When the (10-1) surface of Nb5As2Se2 (C2/m) is calculated with r²SCAN, the r2SCAN-calculated energy of nondissociative adsorption of CO is -1.33 eV.